{"compound": "Cu2CdI4", "space_group": "P-42m", "method": "DFT-PBEsol", "calculated direct band gap [eV]": 1.111}
{"compound": "SrCoO6Br", "space_group": "P312, no. 149", "system": "uniaxially strained by -1% along [0001]", "method": "DFT-PBEsol", "calculated direct band gap [eV]": 0.892}
{"compound": "magnesium orthosilicate", "space_group": "P-3m1, no. 164", "method": "evGW0@r2SCAN", "calculated direct band gap [eV]": 8.081, "lab value": "Mg2SiO4 (forsterite, Pnma): band gap = 8.8 eV (298 K, approximate value)"}
{"compound": "strontium titanium zirconium oxide (Sr3Ti2ZrO9)", "space_group": "P-3m1, no. 164", "method": "DFT-PBEsol", "calculated direct band gap [eV]": 2.434}
{"compound": "sodium tetrafluoroaurate", "space_group": "I4/mcm, no. 140", "method": "DD-RSH-CAM", "calculated direct band gap [eV]": 8.422}
{"compound": "ordered Mg0.5Hg0.5Te", "space_group": "Pmn21, no. 31", "system": "under an applied pressure of 3 GPa", "method": "DD-PBE0", "calculated direct band gap [eV]": 1.518}
{"compound": "CuAu-type copper indium sulfide", "system": "(100)-plane biaxial strain: +3%", "method": "TPSSh", "calculated direct band gap [eV]": 0.592, "strain energy Es [meV atom⁻¹]": 12.78, "half-trace of the in-plane stress tensor (compression negative) [GPa]": 3.500, "lab value": "unstrained CuInS2 (chalcopyrite, I-42d): band gap = 1.5 eV (298 K)"}
{"compound": "ordered Ba0.5Sr0.5HfO3", "space_group": "R3, no. 146", "system": "under an applied pressure of 5 GPa", "method": "GLLB-SC", "calculated direct band gap [eV]": 8.286}
{"compound": "rubidium thallium indium chloride (RbTlIn2Cl4)", "space_group": "P2/m, no. 10", "system": "+3.6% biaxial strain in (010), no Poisson relaxation", "method": "hybrid DFT (HSE06)", "calculated direct band gap [eV]": 3.141}
{"compound": "calcium aluminum phosphide (CaAl2P2)", "space_group": "R-3m, no. 166", "method": "DFT (LDA)", "remark": "doubtful: the gap is so narrow that the bands may be crossed or inverted", "calculated direct band gap [eV]": 1.553}
{"compound": "barium magnesium tin selenide (BaMgSnSe4)", "space_group": "P4/nbm, no. 125", "system": "in the BaMgTiSe4 lattice", "method": "hybrid DFT (HSE06)", "calculated direct band gap [eV]": 2.604}
{"compound": "K2NiF4-type dicalcium silicate", "space_group": "I4/mmm, no. 139", "system": "(100)-plane biaxial strain: +2%", "method": "DFT (r2SCAN)", "calculated direct band gap [eV]": 5.628}
{"compound": "Sr4SnAs", "space_group": "Cmcm", "method": "PBEsol0", "remark": "doubtful", "calculated direct band gap [eV]": 0.533}
{"compound": "Ga2AlP3", "space_group": "P3m1", "system": "+2% biaxial strain in the (0001) plane", "method": "hybrid DFT (HSE06)", "calculated direct band gap [eV]": 2.404}
{"compound": "Ga2B2P3Sb", "space_group": "R3m, no. 160", "method": "HISS", "calculated direct band gap [eV]": 1.636}
{"compound": "magnesium lanthanum zinc phosphide (Mg2LaZnP3)", "space_group": "P63/mmc, no. 194", "method": "optB86b-vdW", "calculated direct band gap [eV]": 1.284}
{"compound": "ordered In0.4Ga0.6As0.2Sb0.8", "space_group": "R3m, no. 160", "method": "PBE0", "calculated direct band gap [eV]": 0.761}
{"compound": "SrP", "space_group": "P-62m", "method": "HSE03+SOC", "calculated direct band gap [eV]": 1.658}
{"compound": "potassium lithium aluminum hydride (K2LiAlH6)", "space_group": "Fm-3m, no. 225", "system": "+1.6% biaxial strain in (001), no Poisson relaxation", "method": "HSEsol", "calculated direct band gap [eV]": 3.724}
{"compound": "indium gallium phosphide (InGa2P3)", "space_group": "I-4m2, no. 119", "system": "under an applied pressure of 8 GPa", "method": "DFT-PBEsol", "calculated direct band gap [eV]": 1.353}
{"compound": "Ag2HgSiSeTe3", "space_group": "Cm, no. 8", "method": "hybrid DFT (HSE06)", "calculated direct band gap [eV]": 0.863}
{"compound": "AlBP2", "space_group": "R3m", "system": "+2% uniaxial strain along [0001], other dimensions held", "method": "DFT (r2SCAN)", "calculated direct band gap [eV]": 1.827}
{"compound": "CuAu-type copper gallium sulfide", "system": "in the CuAlS2 lattice", "method": "DFT (r2SCAN)", "calculated direct band gap [eV]": 0.954, "lab value": "unstrained CuGaS2 (chalcopyrite, I-42d): band gap = 2.4 eV (300 K)"}
{"compound": "beryllium cadmium zinc telluride (BeCd2Zn3Te6)", "space_group": "P3m1, no. 156", "method": "GW (G₀W₀@r2SCAN)", "calculated direct band gap [eV]": 2.006}